Calculations on the intermediate in the aqueous cleavage of the Sn-O bond of Sn(CH3)(OH)2-OSn(OH)2CH3 (a cluster model of a tin-oxo resist) by HF (3 further explicit waters, etchant at 1 mol/L, a path on which the metal first binds the new group; at this point: with the bond whole and a new group other than water on the metal) with B3LYP-D4/C-PCM yield a Sn-O distance (bond to the leaving group) of 2.092 Å, a Sn-F distance (new bond) of 2.042 Å and an angle between the new bond and the bond to the leaving group of 86 degrees.

With B3LYP-D4/C-PCM, we obtain for the first intermediate in the aqueous cleavage of the Sn-O bond of Sn(OH)3-OZn(OH)(H2O)2 (a cluster model of an oxide of In, Ga, Zn or Sn, such as IGZO or ITO) by oxalic acid (3 further explicit waters, etchant at 1 mol/L, a path on which the metal first binds the new group; at this point: with the bond whole and a new group other than water on the metal) a Sn-O distance (bond to the leaving group) of 2.058 Å.

Calculations on the second transition state in the aqueous cleavage of the Sn-O bond of Sn(OH)3-OSn(OH)2CH3 (a cluster model of a tin-oxo resist) by HF (3 further explicit waters, etchant at 1 mol/L, a path on which the metal first binds the new group; at this point: Sn-O breaks) with B3LYP-D4/C-PCM yield a Sn-O distance (bond to the leaving group) of 3.238 Å and a magnitude of the imaginary frequency of 102 cm-1.

With B3LYP-D4/C-PCM, we obtain for the intermediate in the aqueous cleavage of the Sn-O bond of Sn(CH3)2(OH)-OSn(OH)2CH3 (a cluster model of a tin-oxo resist) by H3PO4 (3 further explicit waters, etchant at 1 mol/L, a path on which the metal first binds the new group; at this point: with the bond whole and a new group other than water on the metal) a Sn-O distance (bond to the leaving group) of 2.265 Å.

Calculations on the first activated complex in the rupture of the Sn-O bond of the SnO2 model cluster Sn(OH)3-OSn(OH)3 by the F⁻ anion in aqueous medium (6 further explicit waters, etchant at 1 mol/L, a path on which the metal first binds the new group; at this point: Sn-F forms) with B3LYP-D4/C-PCM yield a Sn-O distance (bond to the leaving group) of 2.141 Å, a magnitude of the imaginary frequency of 52 cm-1, a Sn-F distance (forming bond) of 3.145 Å and an angle between the forming bond and the bond to the leaving group of 90 degrees.

Calculations on gaseous Sn(dmae)2 (name: bis(2-dimethylaminoethoxo)tin) with ωB97X-D3(BJ) yield a Sn-O distance (center to ligand) of 2.053 Å, a Sn-N distance (center to ligand) of 2.461 Å, a N-Sn-N angle of 143 degrees, a smallest N-Sn-O angle of 76 degrees, a largest N-Sn-O angle of 80 degrees and a O-Sn-O angle of 97 degrees.